sublimation Ga2(C7H10F6NO2)2(Me)4(s) → Ga2(C7H10F6NO2)2(Me)4(g) (C7H10F6NO2 has SMILES COCCNCC([O-])(C(F)(F)F)C(F)(F)F), molecular solid, P21/c, 2 f.u. per primitive cell, assumed isostructural with the indium analogue by rev-vdW-DF2 (remark: this method missed its lab check on differences between like compounds; the molecule's bonds changed as the crystal relaxed, so its structure may be wrong; the molecule's bonding changes as it leaves the crystal; this functional's sublimation energies depend on the pseudopotentials) -> sublimation enthalpy at 298 K 166.2 kJ/mol
sublimation Al2(NHtBu)2(NMe2)4(s) → Al2(NHtBu)2(NMe2)4(g), molecular solid crystallizing in P21/c, primitive cell containing 2 formula units by rev-vdW-DF2 (remark: this method missed its lab check on differences between like compounds; this functional's sublimation energies depend on the pseudopotentials) -> sublimation enthalpy at 298 K 132.5 kJ/mol
solid C16H41N3Si3 (SMILES CC(C)N=C(N(C(C)C)[Si](C)(C)C)N([Si](C)(C)C)[Si](C)(C)C), molecular crystal, space group P-1, 2 formula units per primitive cell by PBE0-D4//rev-vdW-DF2 (remark: the same calculation in rev-vdW-DF2 missed its lab check on differences between like compounds) -> sublimation enthalpy at 298 K 93.6 kJ/mol
solid Fe(C5H4Me)2, molecular crystal, space group P21/c, 4 formula units per primitive cell by r2SCAN-D4//rev-vdW-DF2 (remark: the same calculation in rev-vdW-DF2 missed its lab check on differences between like compounds) -> sublimation enthalpy at 298 K 78.6 kJ/mol
solid Ti(C6H10NO2)2(OtBu)2 (C6H10NO2 has SMILES CC([O-])=CC(=O)N(C)C), molecular crystal, space group C2/c, 2 formula units per primitive cell by rev-vdW-DF2 (remark: this method missed its lab check on differences between like compounds; this functional's sublimation energies depend on the pseudopotentials) -> sublimation enthalpy at 298 K 150.5 kJ/mol